- Br$_{3}$Y [#176], on the lattice of CeBr3: MACE-MPA-0 (machine-learned potential) single-crystal elastic constant C11 9.70 GPa, single-crystal elastic constant C12 10.11 GPa, single-crystal elastic constant C13 26.20 GPa, single-crystal elastic constant C33 56.35 GPa, single-crystal elastic constant C44 22.02 GPa
- Ru3Co2Rh3 [Pmm2]: BEEF-vdW magnetization M 0.43 Bohr magnetons per atom